First-principles data

Task: estimate the DFT-PBEsol result for B4P2NSb (P3m1).
Answer: ΔEf 0.13 eV/atom

Q: What does DFT-r2SCAN give for tetragonal TiCu2Zn (P4/mmm)?
A: The ΔEf is -0.10 eV/atom.

Task: estimate the BEEF-vdW result for orthorhombic In5AlAs3Sb3 (Amm2).
Answer: ΔEf 0.03 eV/atom

Q: What does DFT (LDA) give for monoclinic C2H9N4O4P (Cc) (remark: doubtful: it includes the strain energy of another functional's geometry)?
A: The ΔEf is -1.00 eV/atom.

Q: What does SevenNet-l3i5 (machine-learned potential) give for monoclinic Y4CoIrPd (P2/m)?
A: The ΔEf is -0.58 eV/atom.

Q: What does r2SCAN+SOC give for tetragonal Hf2ZnAl (P4/mmm)?
A: The ΔEf is -0.29 eV/atom.

Task: estimate the DFT-r2SCAN result for tetragonal VRuCoIn (P4mm).
Answer: ΔEf -0.18 eV/atom

Task: estimate the DFT-PBEsol result for tetragonal Ni9ZnBi2 (P4/mmm).
Answer: ΔEf 0.03 eV/atom

Task: estimate the PET-OMat-S (machine-learned potential) result for orthorhombic Au2Cu2SnBi (Cmcm).
Answer: ΔEf -0.05 eV/atom

Task: estimate the vdW-DF-cx result for rhombohedral In2Ga4AlSb7 (R3m) (remark: doubtful: it includes the strain energy of another functional's geometry).
Answer: ΔEf -0.09 eV/atom

Task: estimate the PET-OMAD-S (machine-learned potential) result for rhombohedral Zr2V2C3 (R3m).
Answer: ΔEf -0.57 eV/atom

Q: What does WC give for monoclinic SrMg3PbN4 (Cm)?
A: The ΔEf is -0.66 eV/atom.

Q: What does DFT-PBEsol give for orthorhombic Fe3Co2Pt6Ni (Amm2)?
A: The ΔEf is -0.15 eV/atom.

Task: estimate the DFT-HSE06 result for monoclinic CaSF (C2/m).
Answer: ΔEf -2.65 eV/atom

Task: estimate the LAK result for monoclinic MoPdTe4 (P2_1/c) (remark: doubtful: it includes the strain energy of another functional's geometry).
Answer: ΔEf -0.07 eV/atom

Q: What does mBEEF give for rhombohedral RbPrS2 (R-3m) (remark: doubtful: it includes the strain energy of another functional's geometry)?
A: The ΔEf is -2.07 eV/atom.

Q: What does r2SCAN+D3(BJ) give for CSe2 (Cmce)?
A: The ΔEf is 0.66 eV/atom.

Q: What does OFR2 give for tetragonal Ti4RuAl5 (P4/mmm) (remark: doubtful: it includes the strain energy of another functional's geometry)?
A: The ΔEf is -0.45 eV/atom.

Q: What does PET-MAD-S 1.6 (machine-learned potential) give for tetragonal ordered Cd0.25Hg0.25Zn0.5S (I-42m)?
A: The ΔEf is -0.76 eV/atom.

Q: What does BLYP give for tetragonal IrCo3CuAl3 (P4mm) (remark: doubtful: it includes the strain energy of another functional's geometry)?
A: The ΔEf is -0.31 eV/atom.

Q: What does DFT-r2SCAN give for monoclinic KSbF4 (C2)?
A: The ΔEf is -2.74 eV/atom.

Task: estimate the DFT-HSE06 result for triclinic MgIn2SeSTe2 (P1) (P1 configuration, 50% heteroatomic pairs).
Answer: ΔEf -0.74 eV/atom

Task: estimate the DFT-r2SCAN result for trigonal Y3TiSn2N2 (P3m1).
Answer: ΔEf -1.21 eV/atom

Task: estimate the DFT-r2SCAN result for tetragonal V4FeZn (P4/mmm) (remark: doubtful: it includes the strain energy of another functional's geometry).
Answer: ΔEf 0.03 eV/atom

Q: What does DFT (LDA) give for Mn3Pb (Pm-3m) (remark: not the ground state; doubtful)?
A: The ΔEf is 0.62 eV/atom.

Q: What does r2SCAN+rVV10 give for Sb2AgTe4 (P3m1)?
A: The ΔEf is 0.06 eV/atom.

Task: estimate the SevenNet-0 (machine-learned potential) result for hexagonal Lu3O (P6_3/mcm).
Answer: ΔEf -1.60 eV/atom

Q: What does optB88-vdW give for Bi3InS6 (Cmc21) (remark: doubtful: it includes the strain energy of another functional's geometry)?
A: The ΔEf is -0.63 eV/atom.

Task: estimate the DFT (LDA) result for trigonal HfZr2Mn3 (P-3m1) (ferromagnetic) (remark: doubtful: it includes the strain energy of another functional's geometry).
Answer: ΔEf 0.21 eV/atom

Task: estimate the OFR2 result for tetragonal CaLiGa3 (I-4m2).
Answer: ΔEf -0.45 eV/atom

Task: estimate the DFT-r2SCAN result for tetragonal FePt3Zn2 (P4/mmm).
Answer: ΔEf -0.48 eV/atom

Task: estimate the SCAN result for trigonal ZrNb2MoS8 (P3m1) (remark: doubtful: it includes the strain energy of another functional's geometry).
Answer: ΔEf -1.18 eV/atom